Ru(0001)-p(2×2)-O (θ = 1/4, hcp sites), surface O atom (bonded to 2 Ru, and to Si of the adsorbate; 0.6 Å above the adsorbate-free surface's top heavy atom) beside intact adsorbed SiCl2, coverage 0.99 × 10¹⁴ cm⁻²
functional: r²SCAN+rVV10
remark: a bond of the surface opens
shortest bond length O-Ru: 2.14 Å
longest bond length O-Ru: 2.33 Å
bond length O-Si (to the adsorbate): 1.65 Å

samarium-doped ZrO2 in the polar Pca2_1 phase, Sm on 6.25% of cation sites with compensating V_O on 1.56% of O sites, cell relaxed to zero stress, single Zr30Sm2O63 SQS, lowest-energy polarization inversion path found with no imposed uniformity, 32 f.u.
functional: PBEsol
remark: not checked against measurements
switching barrier: 27.5 meV per formula unit

c-[CCH(O)CHCHCHCH]* + O* → c-[CCCH(O)CHCHCH]* + OH* on Rh(211)
functional: rev-vdW-DF2
remark: this method missed its lab check
activation barrier from the separately adsorbed reactants: 1.14 eV

unpassivated silicon (100) in the p(2×2) tilted-dimer structure, C atom (in CH3AlCl; bonded to 3 H and Al) of reacted AlMe2Cl (split into CH3AlCl (on Si) and CH3 (on Si)), coverage 0.85 × 10¹⁴ cm⁻²
functional: HSE06 ΔSCF on r²SCAN+rVV10 geometries
remark: its lab check passed, but had no case like this; other products may be lower
core-level C 1s binding energy (from the vacuum level of the adsorbate-free surface, calibrated to one measured line): 287.85 eV

vitreous Al2O3, reaction Al-O + CH3OH → Al-OCH3 + H-O of one molecule with one Al-O bond, single 1.73 Å bond picked for low TS energy, attacked Al 4-fold coordinated by O, leaving O 3-fold coordinated by Al with its other bonds at 127° and 134° to this one
functional: transition-state theory on r²SCAN+rVV10
remark: not checked against measurements; a learned potential made the glass; other bonds change too; the search is unsure in glasses with a metal; the attacked bond doesn't fully break; includes a lasting rearrangement of the glass; no tunnelling or back reaction
log10 of the rate per bond in s⁻¹ (in equilibrium with the gas at 1 bar, 400 °C): -6.0
log10 of the rate per bond in s⁻¹ (in equilibrium with the gas at 1 bar, 900 °C): -2.0

a-In-Ga-Zn-O (In:Ga:Zn = 1:3:2) containing an H_i defect, independent structural model 5 with 168 atoms
functional: HSE06 + transition-state theory with r²SCAN prefactors
remark: a learned potential made the glass; the activation energy is too high, to judge by measurements
activation energy of the defect's diffusivity (charge +1, 100 to 400 °C): 1.44 eV
log10 of the diffusivity's Arrhenius prefactor in cm²/s (charge +1, 100 to 400 °C): -1.2

amorphous oxide of In and Zn in the atomic ratio 1:5, In atom (neighbours O at 2.16, 2.17, 2.17 and 2.23 Å; H at 1.76 Å; nearest metal Zn at 3.05 Å; 1.76 Å from the defect) at an O vacancy holding two H (charge +2; as one H on metal and a hydroxyl; the missing O was bonded to 3 In; nearest metals In at 2.1 Å, In at 2.2 Å, In at 2.9 Å, Zn at 3.5 Å and In at 3.6 Å)
functional: HSE06 on r²SCAN geometries
remark: such values missed their lab check, which had only other elements; a learned potential made the glass
quadrupole coupling C_Q of ¹¹⁵In: -219 MHz
field-gradient asymmetry η: 0.56

gaseous SnCl(NMe2)⁻, doublet, anion of: chloro(dimethylamido)tin
functional: ωB97X-D3(BJ)
zero-point energy: 2.221 eV